[B3LYP-D4/C-PCM with no outer waters] aqueous [LaF(H2O)8]²⁺, capped square antiprismatic, singlet: La–F bond length = 2.382 Å, shortest La–O(water) distance = 2.648 Å, maximum La–O(water) bond length = 2.750 Å